First-principles data

Task: estimate the r²SCAN result for tetragonal ZnGeN2 [I-42d, tetragonal] (temperature: 300, carriers: electrons, doping: 19).
Answer: AMSET peak σS² along the most favourable axis divided by σS² along the least favourable axis at equal n-type doping and 300 K 1.0, zT_max (n-type, 300 K, assumed κ_lat) 0.16, electron deformation potential 6.7 eV, high-frequency dielectric constant used as input to AMSET 5.7, static dielectric constant εs (AMSET input) 10.2 and effective polar optical phonon energy ħω_po 80 meV

Q: What does r²SCAN give for orthorhombic SrZn2Sb2 [Pnma, orthorhombic] (temperature: 300, carriers: electrons, doping: 19)?
A: The AMSET peak σS² along the most favourable axis divided by σS² along the least favourable axis at equal n-type doping and 300 K is 3.6, the zT_max (n-type, 300 K, assumed κ_lat) is 0.46, the electron deformation potential is 5.4 eV and the high-frequency dielectric constant used as input to AMSET is 15.4.

Q: What does r²SCAN give for marcasite FeTe2 (temperature: 300, carriers: electrons, doping: 19)?
A: The AMSET peak σS² along the most favourable axis divided by σS² along the least favourable axis at equal n-type doping and 300 K is 1.6, the zT_max (n-type, 300 K, assumed κ_lat) is 0.44, the electron deformation potential is 2.1 eV, the high-frequency dielectric constant used as input to AMSET is 20.0, the static dielectric constant εs (AMSET input) is 26.9 and the effective polar optical phonon energy ħω_po is 35 meV.

Q: What does r²SCAN give for rhombohedral InGaO3 [R3c, rhombohedral] (temperature: 300, carriers: electrons, doping: 19)?
A: The AMSET peak σS² along the most favourable axis divided by σS² along the least favourable axis at equal n-type doping and 300 K is 1.1, the zT_max (n-type, 300 K, assumed κ_lat) is 0.10, the electron deformation potential is 7.3 eV, the high-frequency dielectric constant used as input to AMSET is 4.3, the static dielectric constant εs (AMSET input) is 14.3 and the effective polar optical phonon energy ħω_po is 71 meV.